First-principles data

a-InGaZnO4 (low density, 5.53 g/cc), O atom (bonded to 1 In, 1 Ga and 2 Zn; 3.15 Å from the defect) at an O vacancy holding one H (charge -1; as H on metal; the missing O was bonded to 2 In and 1 Ga; nearest metals In at 1.9 Å, Ga at 1.9 Å, In at 2.1 Å, Zn at 3.9 Å and Zn at 3.9 Å) / r²SCAN (remark: not checked against measurements; a learned potential made the glass; metals trap two of the electrons, and in HSE06 such forms are almost never as stable as charge +1; without the cell's charged background, about 0.2 eV higher per unit of positive charge; with the core hole its sign may differ) / O 1s BE shift (initial state only) vs. mean O BE of the defect-free film 0.08 eV / change in the atom's initial-state O 1s binding energy on introducing the defect -0.19 eV
amorphous In-Zn oxide (In:Zn = 1:1), O atom (bonded to 4 In; 3.69 Å from the defect) at an O vacancy holding two H (charge +2; as one H on metal and a hydroxyl; the missing O was bonded to 3 In and 1 Zn; nearest metals Zn at 1.9 Å, In at 2.2 Å, In at 2.2 Å, In at 2.7 Å and Zn at 3.3 Å) / r²SCAN (remark: not checked against measurements; a learned potential made the glass; the structure isn't a minimum in HSE06; without the cell's charged background, about 0.2 eV higher per unit of positive charge; with the core hole its sign may differ) / O 1s BE shift (initial state only) vs. mean O BE of the defect-free film -0.07 eV / change in the atom's initial-state O 1s binding energy on introducing the defect 0.02 eV
amorphous InGaZnO_x (In/Ga/Zn molar ratio 2/1/1), O atom (neighbours Zn at 1.82 Å (which has 3 O), In at 2.11 Å (6 O), In at 2.21 Å (5 O), In at 2.36 Å (5 O); 2.58 Å from the defect) at an O vacancy holding two H (charge 0; as two H on metals; the missing O was bonded to 3 In and 1 Zn; nearest metals In at 2.0 Å, In at 2.2 Å, In at 2.3 Å, Zn at 3.1 Å and Ga at 3.6 Å) / r²SCAN (remark: not checked against measurements; a learned potential made the glass; with the core hole its sign may differ) / O 1s BE shift (initial state only) vs. mean O BE of the defect-free film 0.46 eV / change in the atom's initial-state O 1s binding energy on introducing the defect 0.52 eV
amorphous InGaZnO_x (In/Ga/Zn molar ratio 3/1/1), O atom (bonded to 2 In, 1 Ga and 1 Zn; 3.43 Å from the defect) at an O vacancy (charge 0; the missing O was bonded to 2 In and 1 Zn; nearest metals In at 2.0 Å, Zn at 2.1 Å, In at 2.6 Å, In at 2.7 Å and Ga at 3.4 Å) / r²SCAN (remark: not checked against measurements; a learned potential made the glass; it may ionize in a larger cell; with the core hole its sign may differ) / O 1s BE shift (initial state only) vs. mean O BE of the defect-free film 0.56 eV / change in the atom's initial-state O 1s binding energy on introducing the defect 0.12 eV
amorphous InGaZnO_x (In/Ga/Zn molar ratio 5/1/3), O atom (bonded to 3 In and 1 Zn; 2.65 Å from the defect) at an O vacancy holding two H (charge 0; as two H on metals; the missing O was bonded to 3 In and 1 Ga; nearest metals Ga at 1.9 Å, In at 2.3 Å, In at 2.3 Å, In at 2.4 Å and In at 3.5 Å) / r²SCAN (remark: not checked against measurements; a learned potential made the glass; with the core hole its sign may differ) / O 1s BE shift (initial state only) vs. mean O BE of the defect-free film 0.06 eV / change in the atom's initial-state O 1s binding energy on introducing the defect 0.13 eV
amorphous InGaZnO_x (In/Ga/Zn molar ratio 10/1/1), O atom (bonded to 4 In; to 3 In without the defect; 2.66 Å from the defect) at interstitial H (charge -1; as H on metal; nearest metals In at 1.8 Å, In at 2.1 Å, In at 2.8 Å, In at 2.8 Å and In at 2.8 Å) / r²SCAN (remark: not checked against measurements; a learned potential made the glass; usually not the lowest form at this charge; without the cell's charged background, about 0.2 eV higher per unit of positive charge; with the core hole its sign may differ) / O 1s BE shift (initial state only) vs. mean O BE of the defect-free film -0.17 eV / change in the atom's initial-state O 1s binding energy on introducing the defect -0.05 eV
non-crystalline In2O3, O atom (bonded to 4 In; 2.53 Å from the defect) at interstitial H (charge -1; as a hydroxyl; nearest metals In at 2.6 Å, In at 2.7 Å, In at 2.7 Å, In at 3.2 Å and In at 3.2 Å) / r²SCAN (remark: not checked against measurements; a learned potential made the glass; it may ionize in a larger cell; metals trap two of the electrons, and in HSE06 such forms are almost never as stable as charge +1; includes a lasting rearrangement of the glass; without the cell's charged background, about 0.2 eV higher per unit of positive charge; with the core hole its sign may differ) / O 1s BE shift (initial state only) vs. mean O BE of the defect-free film 0.42 eV / change in the atom's initial-state O 1s binding energy on introducing the defect 0.63 eV
amorphous InGaZnO_x (In/Ga/Zn molar ratio 1/2/1), O atom (bonded to 1 In and 2 Ga; 2.89 Å from the defect) at an O vacancy (charge +2; the missing O was bonded to 2 Ga and 1 Zn; nearest metals Zn at 2.2 Å, Ga at 2.3 Å, Ga at 2.3 Å, Ga at 3.0 Å and Ga at 3.2 Å) / r²SCAN (remark: not checked against measurements; a learned potential made the glass; without the cell's charged background, about 0.2 eV higher per unit of positive charge; with the core hole its sign may differ) / O 1s BE shift (initial state only) vs. mean O BE of the defect-free film 0.76 eV / change in the atom's initial-state O 1s binding energy on introducing the defect 0.43 eV
amorphous InGaZnO_x (In/Ga/Zn molar ratio 2/1/3), O atom (neighbours Ga at 1.88 Å (which has 5 O), Zn at 2.02 Å (5 O), In at 2.21 Å (6 O), In at 2.38 Å (4 O); 3.44 Å from the defect) at an O vacancy (charge 0; the missing O was bonded to 1 In, 1 Ga and 2 Zn; nearest metals Zn at 1.7 Å, In at 1.7 Å, Ga at 2.0 Å, Zn at 2.4 Å and Zn at 3.5 Å) / r²SCAN (remark: not checked against measurements; a learned potential made the glass; it may ionize in a larger cell; includes a lasting rearrangement of the glass; with the core hole its sign may differ) / O 1s BE shift (initial state only) vs. mean O BE of the defect-free film -0.20 eV / change in the atom's initial-state O 1s binding energy on introducing the defect -0.68 eV
amorphous InZnO_x (In/Zn = 2/1), O atom (bonded to 3 In and 1 Zn; 3.49 Å from the defect) at interstitial H (charge +1; as a hydroxyl; nearest metals Zn at 2.3 Å, In at 2.6 Å, In at 2.7 Å, In at 2.8 Å and In at 2.8 Å) / r²SCAN (remark: not checked against measurements; a learned potential made the glass; without the cell's charged background, about 0.2 eV higher per unit of positive charge; with the core hole its sign may differ) / O 1s BE shift (initial state only) vs. mean O BE of the defect-free film 0.64 eV / change in the atom's initial-state O 1s binding energy on introducing the defect 0.21 eV
amorphous InGaZnO_x (In/Ga/Zn molar ratio 5/1/6), O atom (bonded to 1 In and 3 Zn; 3.13 Å from the defect) at an O vacancy (charge 0; the missing O was bonded to 1 In, 1 Ga and 1 Zn; nearest metals Zn at 1.5 Å, Ga at 1.7 Å, In at 2.7 Å, Zn at 3.2 Å and Zn at 3.4 Å) / r²SCAN (remark: not checked against measurements; a learned potential made the glass; it may ionize in a larger cell; with the core hole its sign may differ) / O 1s BE shift (initial state only) vs. mean O BE of the defect-free film 0.19 eV / change in the atom's initial-state O 1s binding energy on introducing the defect -0.03 eV
amorphous InGaZnO_x (In/Ga/Zn molar ratio 2/1/2), O atom (bonded to 2 In and 1 Zn; 3.39 Å from the defect) at interstitial H (charge +1; as a hydroxyl; nearest metals In at 2.6 Å, In at 2.7 Å, Zn at 2.7 Å, Zn at 2.8 Å and Zn at 3.0 Å) / r²SCAN (remark: not checked against measurements; a learned potential made the glass; without the cell's charged background, about 0.2 eV higher per unit of positive charge; with the core hole its sign may differ) / O 1s BE shift (initial state only) vs. mean O BE of the defect-free film -0.42 eV / change in the atom's initial-state O 1s binding energy on introducing the defect -0.04 eV
amorphous InGaZnO_x (In/Ga/Zn molar ratio 1/1/2), O atom (bonded to 3 Zn; to 4 Zn without the defect; 3.40 Å from the defect) at interstitial H (charge +1; as a hydroxyl; nearest metals Zn at 2.2 Å, Zn at 2.4 Å, Zn at 2.5 Å, Ga at 2.5 Å and In at 2.7 Å) / r²SCAN (remark: not checked against measurements; a learned potential made the glass; without the cell's charged background, about 0.2 eV higher per unit of positive charge; with the core hole its sign may differ) / O 1s BE shift (initial state only) vs. mean O BE of the defect-free film -0.57 eV / change in the atom's initial-state O 1s binding energy on introducing the defect -0.57 eV